Calculated properties

r²SCAN predicts that Y₂CoNi₄Si₃ [P-4m2] (+2% axial strain along [100] at fixed cross-section) has a density of electronic states g(E) within roughly 0.2 eV on either side of the Fermi level of 0.637 states/eV per atom, a DOS spin polarization near EF of -11.18 %, a maximum spin magnetic moment on a single atom of 1.951 Bohr magnetons, a strain energy of 4.301 meV atom⁻¹ and a tension-positive uniaxial stress of 4.805 GPa. GGA-PBEsol gives GeC [P-4m2] (remark: doubtful: it relaxed to a cell whose proportions differ from the given one's by over 8%) a density of electronic states g(E) within roughly 0.2 eV on either side of the Fermi level of 0.382 states/eV per atom. r²SCAN predicts that NaNi₂In₂ [C2/m] has a density of electronic states g(E) within roughly 0.2 eV on either side of the Fermi level of 0.540 states/eV per atom, a modulus of rigidity (Hill average) of 22.30 GPa, a Young's modulus (Voigt–Reuss–Hill average) of 59.47 GPa, a ν (Hill average) of 0.333, an isotropic aggregate VP of 3.790 km s⁻¹ and a S-wave velocity of the polycrystalline material of 1.896 km s⁻¹. r²SCAN gives Ag₃Cu₄ [I4/mmm] ((001)-plane biaxial strain: -2%) a density of electronic states g(E) within roughly 0.2 eV on either side of the Fermi level of 0.285 states/eV per atom, a strain energy of 1.480 meV atom⁻¹ and an average in-plane normal stress (+ tensile, − compressive) of -0.515 GPa. HSE gives AlB2-type ZrB₂ [P6/mmm] (uniaxial strain ∥ [0001]: +1%) a density of electronic states g(E) within roughly 0.2 eV on either side of the Fermi level of 0.081 states/eV per atom, a strain energy of 1.357 meV atom⁻¹ and a tension-positive uniaxial stress of 4.255 GPa. MS1 gives TaCoCu₄ [F-43m] a density of electronic states g(E) within roughly 0.2 eV on either side of the Fermi level of 0.410 states/eV per atom. r²SCAN predicts that NbS [P-6m2] (+2.25% biaxial strain in the (0001) plane) has a density of electronic states g(E) within roughly 0.2 eV on either side of the Fermi level of 0.649 states/eV per atom, an average Fermi velocity of 5.365 10⁵ m/s, a strain energy of 15.76 meV atom⁻¹ and an average in-plane normal stress (+ tensile, − compressive) of 6.813 GPa. rVV10 predicts that Ti₄CuNi [P4/mmm] (external pressure of 4 GPa) has a density of electronic states g(E) within roughly 0.2 eV on either side of the Fermi level of 0.621 states/eV per atom.